Simulation summary

With ωB97M-V//r2SCAN+rVV10, we obtain for adsorbed SF₄ on amorphous Al₂O₃ at an OH coverage of 7.2 groups per nm² (coverage 0.90 per nm², reacted: split into SOF2 (with O from the surface, unbound), HF (with H from the surface, unbound) and F (on Al), 2 S-F bonds opened) (remark: not checked against measurements; one small patch, and a learned potential made the glass; the surface is metastable, as it has a lower form; other products may be lower) an energy change on reactive adsorption of the gas-phase molecule (negative if exothermic) of -2.97 eV.
Calculations on GeH₄ on clean Mo(110) (coverage 0.89 per nm², reacted: split into GeH (on Mo) and 3 × H (on Mo), 3 Ge-H bonds opened) with r2SCAN+rVV10 (remark: this method missed its lab check) yield an energy change on reactive adsorption of the gas-phase molecule (negative if exothermic) of -4.53 eV.
Calculations on SiBr4 adsorbed on Ru(0001), with a quarter layer of O in hcp hollows (2×2) (coverage 0.99 per nm², reacted: split into SiBr2 (on O and Ru) and 2 × Br (on Ru), 2 Br-Si bonds opened) with vdW-DF2 (remark: not checked against measurements; other products may be lower) yield an energy change on reactive adsorption of the gas-phase molecule (negative if exothermic) of -2.48 eV.
Calculations on 3-hexyne adsorbed on Si(100)-(2×1), with one H on each dimer atom (coverage 0.85 per nm², reacted: 2 of its C on 1 Si, inserted into a surface bond, and in the surface 1 Si-Si bond opened) with r2SCAN+rVV10 (remark: not checked against measurements; other products may be lower) yield an energy change on reactive adsorption of the gas-phase molecule (negative if exothermic) of -1.90 eV.
With RPBE-D3//r2SCAN+rVV10, we obtain for F₂ adsorbate on a fluorinated m-ZrO₂(1̄11) slab, 18.0 F atoms/nm² (coverage 0.75 per nm², reacted: split into 2 × F (on Zr), 1 F-F bond opened) (remark: not checked against measurements; the surface is metastable, as it has a lower form; other products may be lower) an energy change on reactive adsorption of the gas-phase molecule (negative if exothermic) of -2.16 eV.
Calculations on GeH₄ on clean RuAl(110) (coverage 1.00 per nm², reacted: split into GeH2 (on Ru) and 2 × H (on Ru), 2 Ge-H bonds opened) with vdW-DF2 (remark: the same calculation in r2SCAN+rVV10 missed its lab check) yield an energy change on reactive adsorption of the gas-phase molecule (negative if exothermic) of -1.82 eV.
Calculations on adsorbed XeF₂ on amorphous HfO₂ at an OH coverage of 6.7 groups per nm² (coverage 0.84 per nm², reacted: split into Xe (unbound) and 2 × F (on Hf), 2 Xe-F bonds opened) with RPBE-D3//r2SCAN+rVV10 (remark: not checked against measurements; one small patch, and a learned potential made the glass; other products may be lower) yield an energy change on reactive adsorption of the gas-phase molecule (negative if exothermic) of -2.32 eV.
Calculations on TaCl₅ adsorbed on dehydrated a-SiO₂ with strained, exposed Si sites and a free OH density of 1.4 nm⁻² (coverage 0.69 per nm², reacted: its Ta on 1 O, 1 of its Cl on 1 Si, inserted into a surface bond, and in the surface 1 Si-O bond opened) with rev-vdW-DF2//r2SCAN+rVV10 (remark: the same calculation in r2SCAN+rVV10 missed its lab check; one small patch, and a learned potential made the glass; the surface is metastable, as it has a lower form; other products may be lower) yield an energy change on reactive adsorption of the gas-phase molecule (negative if exothermic) of -1.77 eV.
Calculations on MgCp2 adsorbed on Si0.5Ge0.5(100)-(2×1), with one Cl on each dimer atom (coverage 0.82 per nm², reacted: MgC10H10Cl (with Cl from the surface, on Cl and Si), 3 Mg-C and 1 C-H bonds opened and 1 C-H bond formed) with HSE06-D3//r2SCAN+rVV10 (remark: not checked against measurements; one random arrangement of the alloy; other products may be lower) yield an energy change on reactive adsorption of the gas-phase molecule (negative if exothermic) of -0.69 eV.
Calculations on Ga(NMe2)3 adsorbed on hydroxylated β-Ga2O3(010), with 5.8 terminal OH and 5.8 bridging OH per nm² (coverage 0.73 per nm², reacted: GaC6H19N3 (with H from the surface, on Ga and O)) with RPBE-D3//r2SCAN+rVV10 (remark: not checked against measurements; counts from the monomer, though the vapour can be largely dimers; other products may be lower) yield an energy change on reactive adsorption of the gas-phase molecule (negative if exothermic) of -2.36 eV.
Calculations on Si₂Cl₆ on the clean rutile TiO₂(110) surface (coverage 0.87 per nm², reacted: split into Si2Cl4 (on O) and 2 × Cl (on Ti), 2 Si-Cl bonds opened) with RPBE-D3//r2SCAN+rVV10 (remark: not checked against measurements; depends on the slab's thickness; other products may be lower) yield an energy change on reactive adsorption of the gas-phase molecule (negative if exothermic) of -2.65 eV.
With r2SCAN+rVV10, we obtain for SiMe3Cl adsorbed on bare hexagonal La2O3(0001) (coverage 0.83 per nm², reacted: split into SiC3H9 (on O) and Cl (on La), 1 Si-Cl bond opened) (remark: not checked against measurements; other products may be lower) an energy change on reactive adsorption of the gas-phase molecule (negative if exothermic) of -2.32 eV.